Simulation summary

We ran r2SCAN on decohesion between adjacent (101) planes in TiO2 (I41/amd, tetragonal) (O-terminated on both sides, anatase, cleavage through a 1.18 Å gap between atomic planes) (remark: not checked against measurements) and found that its rigid work of separation (both faces together, unrelaxed) is 2.82 J/m², its peak traction (in rigid separation) is 24.9 GPa, its opening at the peak traction is 0.38 Å and its rigid work of separation per broken bond is 1.71 eV.
When decohesion between adjacent (11-20) planes in Ti2AlC (P63/mmc, hexagonal) (MAX-phase structure, cut between atomic planes 1.53 Å apart, with Ti, Al and C outermost on both sides) is calculated with PBEsol on rescaled r2SCAN geometries (remark: not checked against measurements), the rigid work of separation (both faces together, unrelaxed) is 5.74 J/m² and the peak traction (in rigid separation, estimated at r2SCAN's peak opening) is 36.4 GPa.